DFT results

alpha-Al2O3, substitutional magnesium impurity at the aluminum site complexed with a substitutional yttrium impurity at the aluminum site (Mg_Al–Y_Al), charge +2, spin 3/2, about C1 symmetry, nucleus: O with 2 Al at 1.91 to 1.92 Å, 1 Mg at 2.00 Å, 1 Y at 2.12 Å and 1 O at 2.18 Å, 2.62 Å from the atom with the most spin by hybrid DFT (HSE06) -> net p-electron spin within the atom's projector augmented-wave sphere 0.259 electrons
ordered Hf0.5Zr0.5O2 [No. 7], substitutional fluorine impurity at the oxygen site complexed with a substitutional tungsten impurity at the hafnium site (F_O–W_Hf), polar orthorhombic phase, Hf and Zr in alternate (001) planes, charge 0, spin 3/2, on the O site with 2 Hf and 1 Zr at a mean 2.11 Å, about C1 symmetry, nucleus: W with 5 O at 2.04 to 2.16 Å and 1 F at 2.20 Å, part of the defect and with the most spin by hybrid DFT (HSE06) (remark: transition-metal guests' couplings missed their lab check; the orbital term is left out, and may be large; the isotropic part lacks core polarization; in a test radical the isotropic part was over 25% off the all-electron value) -> ¹⁸³W anisotropic HFCC (A∥ − A_iso)/2 3.05 MHz
clean Si(111) (2×2) reconstructed with adatoms, reaction Si3H8(g) → SiH(SiH3)2* + H* (dissociative adsorption; SiH(SiH3)2 goes to the Si adatom and H to the Si rest atom) at an adatom and the nearest rest atom (bare Si and bare Si), slab area 1.54 nm² per cell by transition-state theory on rev-vdW-DF2//r²SCAN+rVV10 (remark: r2SCAN+rVV10 missed its lab check on barriers) -> log10(kf/s⁻¹) at 800 °C starting from the adsorbed pre-reaction complex 9.5, log10(kf/s⁻¹) at 1000 °C starting from the adsorbed pre-reaction complex 9.9
antiparallel bilayer of GaSe-type GaTe sliding from AbbA BaaB to AbbA CbbC stacking, atomic planes listed from the bottom, A/B/C for anions and a/b/c for cations by optB86b-vdW (remark: not checked against measurements; sensitive to the choice of valence shells) -> interlayer binding energy (in AbbA CbbC stacking) 18.49 meV/Å², sliding barrier out of AbbA CbbC stacking 23.04 meV per unit cell, sliding barrier per area (out of AbbA CbbC stacking) 1.596 meV/Å², energy barrier to sliding out of AbbA BaaB stacking 17.97 meV per unit cell, peak interlayer shear stress (out of AbbA CbbC stacking) 343 MPa
baddeleyite-type HfO2, substitutional carbon impurity at the oxygen site complexed with a substitutional tin impurity at the hafnium site (C_O–Sn_Hf), O sublattice position coordinated by 3 Hf atoms, mean separation 2.08 Å, total spin magnetization 1 μB (charge state +1), 2 μB (charge state 0) by DFT (r2SCAN) (remark: one charge is never the lowest (negative U); the spin is unsure; the host also self-traps holes; such energies were too low in their lab check) -> vertical emission energy for radiative capture of a hole by the defect in charge state 0 0.06 eV
amorphous In-Ga mixed oxide with a molar In-to-Ga ratio of 1:2, O atom (neighbours Ga at 1.81 Å (which has 4 O), Ga at 1.90 Å (5 O), In at 2.08 Å (5 O)), defect-free, melt-quenched sample 8 by r²SCAN ΔSCF (remark: not checked against measurements; a learned potential made the glass) -> O 1s BE shift vs. mean O BE of the defect-free film -0.19 eV
W(OH)2Br3 + H2O → W(OH)3Br2 + HBr (gas-phase protonolysis) by PBE0-D3(BJ)//ωB97X-D3(BJ) (remark: the same calculation in ωB97M-V missed its lab check on transition metals' reaction enthalpies; strong spin-orbit coupling is left out) -> H(products) − H(reactants) at 298 K 16.2 kJ mol⁻¹
aqueous oxidation of the Si-Si bond of SiH(OH)-SiH2 in the ring SiH(OH)(SiH2)3 (a cluster model of amorphous silicon) by H2O2, reactants plus 3 explicit H2O, etchant conc. 1 M, multistep oxidative route by r²SCAN-D4/SMD//B3LYP-D4 (remark: this method missed its lab check; in ωB97M-V/SMD it lies below a neighboring minimum, so is no barrier from that side) -> Gibbs free energy of the first transition state (Si-O bond formation and H transfer) relative to the separated reactants at 25 °C 40.7 kJ mol⁻¹
bixbyite In2O3 [No. 206], interstitial hydrogen atom complexed with an oxygen interstitial (H_i–O_i), total spin moment of 1 μB in the +2 charge state and 0 μB in the +1 charge state, with a metastable structure in the +1 charge state by hybrid DFT (HSE06) (remark: the pair isn't bound at some charges; from an extrapolated curve; such values missed their lab check) -> relaxation energy in charge state +2, from the equilibrium geometry of charge state +1 1.18 eV, Huang–Rhys factor in charge state +2, starting from the geometry of charge state +1 33
elementary step Al(CH3CH(CH2)CH3)3(ads) → Al(CH3CH(CH2)CH3)2(ads) + CH3CH(CH2)CH3(ads) on Cl-precovered Al3Sc(111) (mixed Al–Sc termination, 6.9 Cl nm⁻²), cell cross-section 2.03 nm^2 by rev-vdW-DF2 (remark: this method missed its lab check on clean surfaces' barriers; the layer rearranges into a higher form than its reference, and a lower one may exist; any barrier to entering the layer is left out) -> ETS − E(gas-phase reactant) -0.07 eV
(Ba, Mo) co-doped monoclinic HfO2 (P21/c) with 3.12% Ba and 3.12% Mo on the cation sites, stress-free, Hf30BaMoO64 SQS supercell, one configuration by hybrid DFT (HSE06) (remark: not checked against measurements) -> minimum pseudocubic lattice parameter 5.154 Å, pseudocubic lattice parameter bpc, with apc ≤ bpc ≤ cpc 5.193 Å, longest cell edge in the pseudocubic setting 5.320 Å
surface reaction PF(ads) → F(ads) + P(ads) on Pt(111) by harmonic transition-state theory on rev-vdW-DF2 (remark: this method missed its lab check on barriers) -> decadic logarithm of the forward rate coefficient in s⁻¹ at 200 °C -0.9, decadic logarithm of the forward rate coefficient in s⁻¹ at 300 °C 1.6, decadic logarithm of the forward rate coefficient in s⁻¹ at 400 °C 3.3, log₁₀(k_−1/s⁻¹), reverse step, per site with θ = 1 for each reacting adsorbate, T = 300 °C 11.2
2H-AlN, substitutional gallium impurity at the aluminum site complexed with a substitutional sulfur impurity at the nitrogen site (Ga_Al–S_N), energetically preferred configuration in each charge state by hybrid DFT (HSE06) (remark: not checked against measurements) -> relaxation volume of the defect with charge +1, electron chemical potential at the VBM 13.8 Å3, Ω_rel for q = +1 with EF at the conduction-band minimum 20.8 Å3, gradient of formation energy against tensile biaxial strain, (001) plane, charge +1, p-type limit (EF at VBM) -162 meV/%, dE_f/dε for uniaxial stress ∥ [100] (ε > 0 in tension, q = +1, EF = E_VBM, min. over orientations) -62 meV/%, maximum strain derivative of the defect formation energy over orientations, uniaxial tension along [100], charge state +1, Fermi level at the VBM -55 meV/%
monoclinic ZrO2 [No. 14], substitutional silicon impurity at the zirconium site complexed with a substitutional yttrium impurity at the zirconium site (Si_Zr–Y_Zr), charge 0, spin 1/2, about C1 symmetry, nucleus: Zr with 7 O at 2.05 to 2.22 Å, 2.19 Å from the atom with the most spin by PBEsol on HSE06 geometries (remark: a lower, rearranged state exists; the isotropic part is numerically unsure by about 3 MHz; the isotropic part lacks core polarization) -> a_iso(⁹¹Zr) 11.4 MHz
amorphous Ta39Al14N47 with one Ta atom replaced by Pd, site-averaged by DFT (r2SCAN) (remark: a learned potential made the glass) -> Bader charge of Pd -0.34 e, volume of the Bader basin of Pd 18.9 Å3, magnetic moment of Pd 0 μ_B, shortest interatomic distance from Pd 2.13 Å
outward N migration at the mixed Si/Ti termination of C54-TiSi2(131), Miller indices for a < b < c, nitrogen at 1.4 atoms/nm², subsurface-to-surface, from the lowest-energy site 0–2.15 Å deep to the lowest-energy surface site by rev-vdW-DF2 + harmonic transition-state theory (remark: not checked against measurements; almost no barrier, so only a formal rate) -> log10 of the rate coefficient in 1/s at 200 °C 12.9, log10 of the rate coefficient in 1/s at 300 °C 12.9, log10 of the rate coefficient in 1/s at 400 °C 12.9
cubic ordered Mg0.25Zn0.75Se [No. 215], substitutional titanium impurity at the magnesium site (Ti_Mg), alloy with ordered site occupancies by DD-RSH-CAM (remark: less sure for a partly filled d or f shell; this method missed its lab check) -> transition level ε(2+/+) measured from the VBM 0.45 eV, transition level ε(2+/+) measured down from the CBM 2.92 eV, transition level ε(+/0) measured from the VBM 1.75 eV, transition level ε(+/0) measured down from the CBM 1.62 eV
(0001) face of beta-Si3N4 bearing 6.0 OH and 6.0 NH species per square nanometre, C atom (bonded to 2 H, C and Al; C-C 1.53 Å, C-Al 2.00 Å) of intact adsorbed AlEt3, surface coverage 0.67 nm⁻² by PBEsol ΔSCF on r²SCAN+rVV10 geometries (remark: its lab check passed, but had no case like this; the surface is metastable, as it has a lower form) -> C 1s binding energy (referenced to the vacuum level of the adsorbate-free surface, calibrated to one measured line) 288.74 eV
AlH3(N(CH3)3) on Cl-precovered Ir(111), 6.8 Cl per nm², cell cross-section 1.03 nm^2 by rev-vdW-DF2 (remark: this method missed its lab check on clean surfaces; an adsorbed state may be short-lived; it may split as it lands) -> surface binding energy of the adsorbate, Eb (negative if bound) -4.79 eV
amorphous In-Zn mixed oxide with a molar In-to-Zn ratio of 1:2, O atom (neighbours In at 2.12 Å (which has 6 O), In at 2.18 Å (6 O), Zn at 2.20 Å (5 O), In at 2.28 Å (5 O)), no defects, quench #6, broadening = 1 eV, energy calibrated to expt. ZnO peak by r²SCAN with half a core hole (remark: such values missed their lab check; a learned potential made the glass) -> O K-edge absorption onset at a cross section of 0.25 Mb 531.02 eV, O K-edge XAS centroid (528–548 eV) 538.49 eV, 1st peak energy in O K-XANES (of 4 peaks) 532.7 eV, energy of the 2nd of 4 peaks in the O K-edge XANES 535.8 eV, oxygen K-edge NEXAFS peak position (3rd peak out of 4) 540.4 eV, oxygen K-edge absorption peak energy (4th of 4 peaks) 545.5 eV
rock salt AlN with Y on 25% of the cation sites, stress-free, one quasi-random Al36Y12N48 cell by HSE06 on r²SCAN+rVV10 geometries (remark: the same calculation in r2SCAN+rVV10 missed its lab check) -> total energy difference with respect to the wurtzite phase 159.2 meV per formula unit
Ge(100)-2×1 with the dangling bond of every dimer atom saturated by one Br, etch step (*Ge)2(*GeBr)GeBr + Br2(g) → (*Ge)(*GeBr)GeBr2 + *GeBr (Br2 breaking the Ge-Ge back bond), supercell cross-section 1.28 nm² by HSE06-D3(BJ)//r²SCAN+rVV10 (remark: its k-points omit Γ, so the gap may be too wide) -> calculated E_gap (thin slab, incl. surface states, before reaction) 1.64 eV, vacuum-aligned HOMO level of the starting slab -6.30 eV, lowest unoccupied orbital energy of the initial slab on the absolute vacuum scale -4.66 eV, calculated electronic band gap of the thin slab model at the end of the step, including surface states, with any evolved gas removed 1.51 eV, highest occupied energy level of the slab relative to vacuum after the reaction step and removal of any gaseous product -6.34 eV, lowest unoccupied energy level of the slab relative to vacuum after the reaction step and removal of any gaseous product -4.83 eV
8-formula-unit BaTiO3 perovskite supercell with 1 Sr substituted for Ba and 1 Hf for Ti, 1 SQS cell, stress = 0 by DFT (PBEsol) (remark: not checked against measurements) -> E_form from 0.875 perovskite-type BaTiO3 and 0.125 perovskite-type SrHfO3 2.1 meV per formula unit
α-MoTe2, substitutional lithium impurity at the molybdenum site (Li_Mo) by DD-RSH-CAM (remark: a charge may not be stable) -> lower end of the stable charge-state range -3 e
amorphous Ga2O3, Ga atom (neighbours O at 1.87, 1.88, 1.93, 1.94 and 2.11 Å; nearest metal Ga at 2.85 Å; 3.89 Å from the defect) at an O vacancy holding one H (charge 0; as H on metal; the missing O was bonded to 3 Ga; nearest metals Ga at 1.6 Å, Ga at 1.8 Å, Ga at 2.3 Å, Ga at 3.3 Å and Ga at 3.7 Å) by DFT (r2SCAN) (remark: a learned potential made the glass; this form is never the stable one in HSE06) -> l = 0 component of the spin population in the atom's PAW augmentation sphere 0.003 electrons, α minus β p-electron population in the atom's PAW sphere 0.002 electrons, d contribution to the atomic spin moment inside the PAW sphere 0.001 electrons
AbbA BccB → AbbA CaaC sliding transition in GaSe-type Ga2SSe bilayers with S faces at the interface (Se-Ga-Ga-S below, S-Ga-Ga-Se above), atomic planes listed from the bottom, A/B/C for anions and a/b/c for cations by DFT-LDA (remark: not checked against measurements) -> monolayer C11^2D 86.5 N/m, monolayer C12^2D 20.5 N/m
amorphous In-Ga-Zn-O (In:Ga:Zn = 1:3:2), O atom (bonded to 2 In and 1 Zn; 3.80 Å from the defect) at an O vacancy (charge 0; the missing O was bonded to 2 In and 2 Zn; nearest metals Zn at 1.4 Å, In at 1.8 Å, Zn at 2.3 Å, In at 3.1 Å and Zn at 3.2 Å) by LAK on r²SCAN geometries (remark: such values missed their lab check; a learned potential made the glass) -> C_Q (e²qQ/h) of ¹⁷O 4.90 MHz
Mo(acac)3* → Mo(acac)2* + acac* on CH3-modified Mo(110) (CH3 coverage 4.6 nm⁻²), 1.75 nm² cell, acac: acetylacetonate by rev-vdW-DF2 (remark: this method missed its lab check on clean surfaces' barriers; any barrier to entering the layer is left out) -> ETS − E(gas-phase reactant) -1.89 eV
amorphous Ga-Zn oxide (Ga:Zn = 2:1), O atom (bonded to 1 Ga and 2 Zn; 3.69 Å from the defect) at an O vacancy (charge +2; the missing O was bonded to 3 Ga; nearest metals Ga at 2.7 Å, Ga at 2.7 Å, Ga at 3.3 Å, Zn at 3.3 Å and Ga at 3.3 Å) by HSE06 on r²SCAN geometries (remark: such values missed their lab check; a learned potential made the glass) -> C_Q (e²qQ/h) of ¹⁷O 5.16 MHz
oxidation of the Ge-Ge bond of cluster-model germanium, Ge(GeH3)2(OH)-GeH3, by peracetic acid (PAA) with added HF in water, nonconcerted oxidation, 3 additional explicit H₂O, 1 M preformed etchant complex by LC-ωPBE-D3(BJ)/SMD//B3LYP-D4 (remark: this method missed its lab check; the change with temperature is unreliable; ωB97M-V's barriers for Ge and SiGe are far above those from measured etch rates) -> log₁₀(k_TST/s⁻¹) per bond (80 °C, [preassociated etchant] = 1 M) -6.6
pristine Co(0001), surface Co atom (bonded to 9 Co, and to Cl and Zr of the adsorbate; 0.1 Å above the adsorbate-free surface's top heavy atom; one of 2 alike) beside intact adsorbed ZrCl4, surface coverage 1.19 nm⁻² by RPBE ΔSCF on r²SCAN+rVV10 geometries (remark: its lab check passed, but had no case like this; its calibration, in a metal, may not carry over; about the mean of a spin-split line) -> EB(Co 2p3/2) (EF = 0, calibrated to one experimental line) 778.12 eV
bare W(110), C atom (bonded to H and 2 C, and to 2 W of the surface) of intact adsorbed RuCp2, coverage 0.88 per nm² by RPBE ΔSCF on r²SCAN+rVV10 geometries (remark: not checked against measurements; partly dissociated, with a bond stretched by over 18%) -> work-function-corrected C 1s BE shift (adsorbate-free surface Φ added) relative to C bonded to H, 2 C and Ru in gas-phase Ru(C5H5)2 -0.88 eV